amorphous HfSiO4, reaction Si-O + CH3OH → Si-OCH3 + H-O of one molecule with one Si-O bond, at one 1.63 Å bond picked as typical, with the attacked Si bonded to 4 O, and the leaving O to 1 Si and 1 Hf at an angle of 137° to the bond
functional: r2SCAN on r2SCAN+rVV10 geometries
remark: barely checked against measurements; a learned potential made the glass; other bonds change too; probably about 0.2 eV too low, to judge by coupled cluster on molecules; the search is unsure in glasses with a metal; the highest of 2 saddles; the attacked bond doesn't fully break; a higher saddle may lie on the way
TS energy (relative to the isolated molecule and bare glass): 2.47 eV